Calculated properties

Within PBEsol, Bi<sub>3</sub>Sb<sub>2</sub>Se (Immm) is found to have an E<sub>form</sub> of -0.05 eV atom⁻¹.
Sr<sub>2</sub>PtCd (R3m) was studied in optB86b-vdW (remark: doubtful: it includes the strain energy of another functional's geometry), where its E<sub>form</sub> equals -0.48 eV atom⁻¹.